DFT results

Ag6InAl [#148], lead at the indium position (Pb_In), substituted fraction x = 1/4
functional: HSE06
remark: doubtful
substitution energy: 0.50 eV